Calculated properties

[r²SCAN] AlCr3Mn2S8 (space group R-3m, #166): mean vibrational wavenumber of the Mn sublattice = 175 cm-1, mean vibrational wavenumber of the Al sublattice = 279 cm-1, mean vibrational wavenumber of the Cr sublattice = 236 cm-1, mean vibrational wavenumber of the S sublattice = 268 cm-1
[r2SCAN+rVV10 and r2SCAN] AgAlTeS (space group Cc) (remark: signs depend on the cell's orientation): piezoelectric constant d11 = -3.2 pC/N, piezoelectric constant d12 = 1.4 pC/N, piezoelectric constant d13 = 2.3 pC/N, piezoelectric constant d15 = -10.2 pC/N, piezoelectric constant d24 = 9.5 pC/N, piezoelectric constant d26 = 5.0 pC/N
[r²SCAN] CFK3O3 (space group R-3c, #167) (remark: without LO-TO splitting): top zone-centre optical mode = 1412 cm-1
[r2SCAN+rVV10] BI3 (space group P6_3/m, #176): mean vibrational wavenumber of the B sublattice = 546 cm-1, mean vibrational wavenumber of the I sublattice = 76 cm-1
[r²SCAN] LaAgTa2O7 (space group I-4m2): max. longitudinal piezo coefficient e = 0.48 C m⁻², hydrostatic d coefficient magnitude = 0.0 pC/N, highest thickness coupling coefficient k_t² = 0.5 %
[r2SCAN+U and HSE06] Mn2O8V3 (space group C2/m, #12): εs = 26.6
[r2SCAN+U] elpasolite F6FeNaRb2: highest phonon frequency ω_max = 531 cm-1, highest Γ-point LO phonon wavenumber = 530 cm-1, average phonon wavenumber = 222 cm-1, Debye temperature θD from the average phonon frequency = 425 K, largest gap in the phonon spectrum = 54 cm-1, vibrational zero-point energy = 41.2 meV atom⁻¹
[r²SCAN] Nb2C (space group P-3m1): Nb root mean square displacement (1D RMSD) at 298 K = 0.053 Å, C root mean square displacement (1D RMSD) at 298 K = 0.061 Å
[HSE] AgB2CuF8 (space group P-3m1, #164): clamped-ion dielectric permittivity ε(∞) = 1.97, refractive index n = 1.40, linear birefringence = 0.002, sub-bandgap reflectance = 0.028, electronic polarizability volume = 9.27 Å³ per formula unit
[r2SCAN+U] spinel CdCr2O4: highest phonon frequency ω_max = 692 cm-1, average phonon wavenumber = 386 cm-1, Debye temperature θD from the average phonon frequency = 740 K, largest gap in the phonon spectrum = 18 cm-1, vibrational zero-point energy = 71.7 meV atom⁻¹, cV(298 K) = 0.460 J g⁻¹ K⁻¹
[r2SCAN+rVV10] In2S3Si (space group P-1, #2): nearest-neighbour bond length d(Si–S) = 2.08 Å, nearest-neighbour bond length d(In–S) = 2.82 Å
[r²SCAN] F3Ir (space group Fd-3m, #227): highest phonon frequency ω_max = 609 cm-1, highest Γ-point LO phonon wavenumber = 606 cm-1, average phonon wavenumber = 321 cm-1, Debye temperature θD from the average phonon frequency = 615 K, largest gap in the phonon spectrum = 67 cm-1, vibrational zero-point energy = 59.6 meV atom⁻¹